Compound, Space group, Case, Method, Remark, Electron band mass [m0], measured
Rb2CsScF6, I4/m, -, LDA, -, 0.50, -
tetragonal SZO, -, -1.6% uniaxial strain along [001], PBE, -, 0.67, -
trigonal SnSiC2, No. 156, -, PBE, -, 0.41, -
tetragonal Zn2STe, No. 115, -2.25% biaxial strain in the (110) plane, GLLB-SC, -, 0.15, -
2H-silicon carbide, No. 186, -0.75% uniaxial strain along [11-20], GFN1-xTB (tight binding), -, 0.55, unstrained SiC (phase not stated): electron mass = 0.6 m_e
rhombohedral YGaN2, No. 166, -, WC, -, 0.40, -
tetragonal CaAl2ZrO6, No. 123, -, SCAN, -, 0.63, -
tetragonal Cs2Ag2TiSe4, No. 132, -, r2SCAN, -, 0.92, -
trigonal HfSnS4, No. 156, +2.25% shear strain between [1-100] and [11-20], LDA, doubtful, 0.48, -
tetragonal Sr2CaZr2O7, No. 107, on the lattice of Sr2CaTi2O7, r2SCAN, -, 0.49, -
α-vanadium(V) oxide, -, +1% biaxial strain in the (100) plane, PBEsol, -, 2.76, -
PbTi2SnO6, P4/mmm, -, PBEsol, doubtful, 0.65, -